With DFT (LDA), we obtain for MgZrIrTl (No. 216) a second-order elastic constant C44 of 84.32 GPa and a ν_VRH of 0.386.

With DFT (LDA), we obtain for MoPb₂ (No. 140) a mean density of states in a window of roughly ±0.4 eV centred on EF of 0.529 states/eV per atom and a highest Γ-point phonon frequency of the simulation cell of 196.5 cm-1.

With DFT (r2SCAN), we obtain for GaAlNP (No. 156) (uniaxial strain ε = +4.5% along [0001]) a computed bandgap of 0.00 eV.

Calculations on Sc₂IrNi (No. 65) with hybrid DFT (HSE06) yield a computed bandgap of 0.00 eV.

Calculations on RuPt2Li (P4/mmm) with LAK yield a V/N of 14.7 Å^3/atom.

With hybrid DFT (HSE06), we obtain for Cu₂CoI₄ (No. 121) a magnetic moment per atom of 0.00 μ_B/atom.

Calculations on In₄SnS₃ (No. 139) with hybrid DFT (HSE06) yield a computed bandgap of 0.00 eV.

Calculations on ordered Mg₀.₇₅Hg₀.₂₅S (No. 65) with GW (G₀W₀@PBEsol) yield a computed bandgap of 1.04 eV.

With BEEF-vdW, we obtain for Cs₂AuCl (No. 63) (+1.2% biaxial strain parallel to (001)) (remark: doubtful: it relaxed to a cell whose proportions differ from the given one's by over 8%) an E(ε) − E(0) of 0.413 meV/atom and an average in-plane normal stress (+ tensile, − compressive) of 0.157 GPa.

With PET-OMat-S (machine-learned potential), we obtain for TiGeO₄ (No. 119) (-3% biaxial strain parallel to (001)) a V/N of 11.2 Å^3/atom.

Calculations on SnPb5Si2 (I-4) with hybrid DFT (HSE06) yield a mean density of states in a window of roughly ±0.4 eV centred on EF of 0.123 states/eV per atom.

With r²SCAN+rVV10, we obtain for AgSn₂Te₃ (No. 71) (under uniaxial strain of +3% in the [010] direction, other dimensions fixed) a mean density of states in a window of roughly ±0.2 eV centred on EF of 0.387 states/eV per atom.